| Crystal | Space group | Functional | Remark | Heat of formation [eV per atom] |
|---|---|---|---|---|
| Sr2Pd2GeSi | P4mm | HSE06 hybrid DFT | doubtful: it includes the strain energy of another functional's geometry | -0.69 |